Task: estimate the r2SCAN+rVV10 result for a top La atom (originally bonded to 9 F) carrying 3 NH2 (the surface has 3 F fewer) on LaF₃(0001) (1.33 nm² cell) (remark: a state may be metastable).
Answer: Bader charge on La 2.30 e, total Bader charge on the ligands -2.08 e, outward movement of the La atom 0.08 Å, bond length from the La atom to its nearest bonded surface atom 2.47 Å and number of surface atoms still bonded to the La atom 6

Task: estimate the r2SCAN+rVV10 result for a top La atom (originally bonded to 8 Cl) carrying 1 CF3COO (the surface has 1 Cl fewer) on LaCl₃(10-10) (1.96 nm² cell).
Answer: Bader charge on La 2.18 e, total Bader charge on the ligands -0.76 e, outward movement of the La atom 0.01 Å, bond length from the La atom to its nearest bonded surface atom 2.89 Å and number of surface atoms still bonded to the La atom 7

Task: estimate the r2SCAN+rVV10 result for La_{Bi} in rhombohedral dibismuth triselenide.
Answer: Bader charge on La for defect charge state q = 0 1.82 e

Q: What does r2SCAN+rVV10 give for a top La atom (originally bonded to 6 O) carrying 2 acnac (the surface has 2 H on its O atoms; acnac = 4-iminopent-2-en-2-olate) on La₂O₃(0001) (hexagonal, bare surface) (1.20 nm² cell) (remark: crowded by its periodic images)?
A: The Bader charge on La is 2.16 e, the total Bader charge on the ligands is -1.63 e, the outward movement of the La atom is 0.23 Å, the bond length from the La atom to its nearest bonded surface atom is 2.38 Å and the number of surface atoms still bonded to the La atom is 5.